Calculated properties

Task: estimate the MACE-MPA-0 (machine-learned potential) result for In substituting for W in WMoS2Te2 in P3m1 (1 in 4) (remark: doubtful: it includes the strain energy of another functional's geometry).
Answer: energy of substitution 2.40 eV

Task: estimate the PBE0@PBE result for S incorporated on the Se sublattice (site 3 of 4) in W₃MoSe₈ in Pmm2 (1 out of 16).
Answer: computed maximum gap around the Fermi energy 1.934 eV and computed HOMO-LUMO energy gap ΔEHL 1.934 eV

Task: estimate the DFT (r2SCAN) result for Se incorporated on the As sublattice (site 1 of 2) in In₂AsSb in R3m (doped with 25% selenium).
Answer: computed HOMO-LUMO energy gap ΔEHL 0.000 eV

Task: estimate the DFT (r2SCAN) result for a SrSnS₃(010) slab in Pnma (3.9 Å thick).
Answer: surface formation energy 0.24 J/m^2

Q: What does DFT (LDA) give for a Ba₃Cd₂Sb₄(010) slab in C2/m (4.9 Å thick) (remark: doubtful: it includes the strain energy of another functional's geometry)?
A: The surface formation energy is 0.67 J/m^2.

Q: What does DFT (LDA) give for SnGe₃ in P3m1?
A: The lattice parameter along the a axis is 4.097 angstrom and the c is 13.70 angstrom.

Q: What does RPBE give for a cryolite-type Na₃ScCl₆(010) slab (3.6 Å thick)?
A: The E_vac − E_CBM is 4.14 eV.

Q: What does DFT (r2SCAN) give for a Heusler LiPd₂Ge(110) slab (4.2 Å thick)?
A: The electronic density of states near the Fermi level (within about 0.2 eV) is 0.410 states/eV per atom.

Task: estimate the PBE+D3 result for a NaLaO₂(110) slab in I4₁/amd (8.5 Å thick).
Answer: VBM depth below vacuum 3.27 eV

Task: estimate the BLYP result for a FeSi-type ZrSb(001) slab (8.4 Å thick).
Answer: E_vac − EF 3.40 eV

Q: What does DFT-PBE give for a tetragonal ZrO₂(100) slab (9.0 Å thick)?
A: The E_vac − E_CBM is 2.02 eV.
As measured, ZrO2 (phase not stated) has an electron affinity of 2.5 eV.

Q: What does mBJ give for B₆N₃AsP₂ in P31m (remark: doubtful)?
A: The average electron effective mass is 0.31 m0.

Task: estimate the DFT (r2SCAN) result for a Be₂YN₂Br(11-20) slab in P-6m2 (7.8 Å thick) (remark: doubtful: the cells may differ in a second way, such as a distortion that only some of them made, so their differences needn't come from the stated change).
Answer: VBM depth below vacuum 3.81 eV

Task: estimate the DFT (LDA) result for NbVN₂ in Pmm2 (remark: doubtful: it includes the strain energy of another functional's geometry).
Answer: formation enthalpy -1.50 eV atom⁻¹

Q: What does DFT-PBE give for a NiPt(11-20) slab in P-6m2 (8.2 Å thick)?
A: The average distance from each atom to its closest neighbor is 2.514 angstrom, the z_max − z_min of the slab's atomic positions is 6.720 angstrom and the min. internuclear distance is 2.441 angstrom.

Q: What does DFT-PBEsol give for SiGeN₂O in P2₁?
A: The formation enthalpy is -1.17 eV atom⁻¹.